First-principles data

Calculations on 3R-WSe2 (space group R3m) with LDA (VWN) (remark: doubtful: it includes the strain energy of another functional's geometry) yield an E − E_2H of 2.41 meV/atom.